Ta_Mo in MoSi2(10-11) (hexagonal, Si termination, site depth 1.2 Å)
functional: rev-vdW-DF2
remark: this method missed its lab check on pure metals
Ta-for-Mo substitution energy vs. solid tantalum and molybdenum: 0.16 eV
energy of the impurity at this site relative to the same kind of site 4.6 Å deep (negative means more stable here): 0.08 eV